{"compound": "cubic Sc₂O₃", "system": "niobium substituting for scandium, 8a site, CN = 6 (O), d_avg = 2.12 Å", "method": "HSE06", "minimum Nb–O interatomic distance in charge state -2 [angstrom]": 2.19, "off-centre displacement of the Nb atom at charge -2 [angstrom]": 0.28}